We ran r2SCAN+rVV10 with HSE06 band edges on a SrGd2O4(001)/BaSnO3(110) junction (remark: 4f levels left out) and found that its valence band offset (SrGd2O4 relative to BaSnO3) is 1.12 eV and its conduction band offset (SrGd2O4 relative to BaSnO3) is 3.63 eV. When ScAl3(110) on top of MgH2(110), coincidence cell 4 is calculated with r2SCAN+rVV10 (remark: this method failed a lab check: work of separation), the interface separation energy is 1.02 J/m².